DFT results

Within rev-vdW-DF2, a single Pd adatom on bare monoclinic HfO2(-111) (remark: the same calculation in r2SCAN+rVV10 missed its lab check on barriers) is found to have an adatom migration barrier for hopping in the most favourable direction of 0.541 eV.

scission of the Ge–O linkage in Ge(GeH₃)(OH)₂–OGeH₃ (cluster representing the native oxide on Ge) by H₃PO₄ in water (plus 3 explicit H2O, etchant conc. 1 M, proceeding associatively) was studied in B3LYP-D4/C-PCM (remark: this method missed its lab check), where its Gibbs energy change at 25 °C on going from the structure at the foot of the ωB97M-V barrier to the one at its top equals 33.8 kJ mol⁻¹.

An In atom (bonded to 5 O; 3.43 Å from the defect) at two interstitial H from a split H2 (charge 0; as one H on metal and a hydroxyl; the metals nearest to either H are In at 1.8 Å, Ga at 2.6 Å, In at 2.7 Å, In at 2.7 Å and In at 2.8 Å) in non-crystalline In-Ga oxide of metal composition In:Ga = 2:1 was studied in HSE06 on r²SCAN geometries (remark: such values missed their lab check, which had only other elements; a learned potential made the glass), where its nuclear quadrupole interaction constant C_Q(¹¹⁵In) equals -322 MHz.

Within RPBE//rev-vdW-DF2, the reaction Ni(CH2CHCH)(Cp)* → Ni(Cp)* + CH2CHCH* on Al-terminated Ni2Al3(10-11) (remark: this method puts whole depositions too far uphill) is found to have an energy change of the surface reaction, each species adsorbed on its own of -1.18 eV.